Simulation summary

- •C≡Si3 defect near the interface of SiO₂ on polar-face 4H-SiC in model 4, 0.8 Å into the 4H-SiC from interface 2, the C face, (000-1), of 4H-SiC against SiO2, total charge 0, reaction: C• + H2 → C-H + H: HISS + transition-state theory with a kT/h prefactor (remark: one path at one site in one model; the same calculation in HSE06 missed its lab check) base-10 logarithm of the zero-point-corrected forward rate in s⁻¹ at 125 °C 5.9, base-10 logarithm of the zero-point-corrected forward rate in s⁻¹ at 400 °C 9.0, log10(k_reverse [s⁻¹]) at 125 °C, incl. ZPE 4.9, log10(k_reverse [s⁻¹]) at 400 °C, incl. ZPE 8.4